Within r2SCAN-D4/SMD//B3LYP-D4, the bond-cleaving attack of HF, accompanied by H3PO4, on the Si–N bond of the Si3N4 cluster model Si(OH)3-NHSiH3 in water (1 M pre-complexed etchant, +3 explicit H2O, associative route) (remark: this method missed its lab check) is found to have a ΔGRC relative to isolated reactants (T = 25 °C) of 17.0 kJ/mol, a relative Gibbs energy of TS1 (Si-F formation, 25 °C, separated reactants taken as zero) of 34.6 kJ/mol, a free energy ΔG of the reaction intermediate referenced to infinitely separated reactants (adduct, 25 °C) of -14.0 kJ/mol and a relative free energy of the product complex (PC) at 25 °C, with the sum of the isolated reactants set to zero of -58.8 kJ/mol.
the gas-phase dissociation TaCl4Br → TaCl4 + Br was studied in ωB97M-V//ωB97X-D3(BJ) (remark: not checked against measurements), where its BDE at 0 K equals 2.74 eV.
Within r2SCAN-D4//ωB97X-D3(BJ), vapor-phase SeO(OH)2 splitting into neutral SeO(OH) and OH fragments (remark: not checked against measurements) is found to have a BDE at 0 K of 2.75 eV.
Pca2₁ HfO2 with 6.25% Sc on cation sites, compensated by vacancies on 1.56% of O sites (0 GPa, Hf30Sc2O63 quasirandom supercell, single configuration, single domain, 1-axis on the long axis, 3-axis on the polarization vector as defined from cubic fluorite) was studied in r2SCAN+rVV10 (remark: not checked against measurements), where its stiffness coefficient C11 equals 396 GPa, its stiffness coefficient C22 equals 405 GPa, its stiffness coefficient C33 equals 405 GPa, its stiffness coefficient C23 equals 133 GPa, its stiffness coefficient C13 equals 119 GPa and its stiffness coefficient C12 equals 155 GPa.
The reaction O-H* + SiH2(NHtBu)2 → O-SiH2(NHtBu)* + tBuNH2 (first ligand exchange) on hydroxylated α-Al2O3 substrate, (0001) face, bridging OH site density 15.3 nm⁻² (surface cell area 1.37 nm²) was studied in transition-state theory on r2SCAN+rVV10 (remark: this method missed its lab check on barriers; a higher saddle may lie on the way), where its log10 of the rate constant in s⁻¹ from the adsorbed state at 100 °C equals -0.1, its log10 of the rate constant in s⁻¹ from the adsorbed state at 200 °C equals 2.5, its log10 of the rate constant in s⁻¹ from the adsorbed state at 300 °C equals 4.2 and its log10 of the rate constant in s⁻¹ from the adsorbed state at 400 °C equals 5.4.
SiIN(CH3)2(a) → SiN(CH3)2(a) + I(a) on the Si-terminated (111) face of TiSi2, Strukturbericht C54 was studied in rev-vdW-DF2 (remark: not checked against measurements), where its surface reaction energy ΔE, each adsorbate in its own cell equals 0.09 eV.
Within LAK on r2SCAN geometries, an H atom (of a hydroxyl; nearest O at 0.968 and 2.11 Å; its O has Zn at 1.96 Å (which has 4 O), In at 2.22 Å (6 O)) at interstitial H (charge -1; as a hydroxyl; nearest metals Zn at 2.4 Å, Ga at 2.9 Å, In at 2.9 Å, In at 2.9 Å and In at 3.0 Å) in amorphous In-Ga-Zn-O (In:Ga:Zn = 2:1:1) (remark: such values missed their lab check, which had only other elements; a learned potential made the glass; it may ionize in a larger cell; metals trap two of the electrons, and in HSE06 such forms are almost never as stable as charge +1) is found to have a ²H C_Q of 0.292 MHz and an asymmetry parameter η of the electric field gradient tensor of 0.04.
Within rev-vdW-DF2, NiCl adsorbed on Ni/Si-terminated NiSi(111) (remark: this method missed its lab check) is found to have a formation energy relative to Ni(s), HCl(g) and H2(g) of -1.90 eV.
amorphous LaAlO3 with one added Mg atom (charge state 0, averaged over the lowest-energy site in each cell) was studied in HSE06 on r2SCAN geometries (remark: not checked against measurements; a learned potential made the glass; charge or spin leaves the guest in some cells; an electronic state is unsure), where its solution energy referenced to the isolated Mg atom equals -0.39 eV.
Within r2SCAN meta-GGA, Ir on In's site in zinc-blende InP [F-43m] (net spin 0 μB at charge +2 and 1 μB at charge +1) (remark: such energies were too low in their lab check) is found to have a vertical emission energy for radiative electron capture at charge state +2 of 0.69 eV, a vertical photoionization energy for electron emission from charge state +1 of 0.98 eV and a vertical optical ionization energy, hole to the valence band, initial charge state +2 of 0.34 eV.
MoO2Br2 on Mo(321) was studied in detailed balance with unit sticking on rev-vdW-DF2 (remark: this method missed its lab check on binding energies; some starts fell apart, so it may be short-lived), where its log10 of the desorption rate constant in s⁻¹ at 200 °C equals -50.0, its log10 of the desorption rate constant in s⁻¹ at 300 °C equals -38.1 and its log10 of the desorption rate constant in s⁻¹ at 400 °C equals -29.8.
Within r2SCAN-D4/SMD//B3LYP-D4, the CH3C(O)OOH + SiH2F(GeH3) reaction yielding CH3COOH + SiHF(OH)(GeH3) in water (undissociated solutes at 1 mol L⁻¹ in pure water, no explicit solvent molecules) (remark: checked against only a few measurements) is found to have a reaction free energy at 25 °C of -430.6 kJ/mol.